Computed values

crystal	space group	theory	formation energy [eV/atom]
CaTlInPbBr6	R3	PET-OMat-S (machine-learned potential)	-1.34